Simulation summary

Formula  Case  Method  Ni-N bond length within the adsorbate [Å]  N-O bond length within the adsorbate [Å]
NiCp(NO) adsorbed on Si-terminated NiSi2(111) precovered with 2.6 N(CH3)2 per nm²  1.15 nm² cell  rev-vdW-DF2  1.86  1.51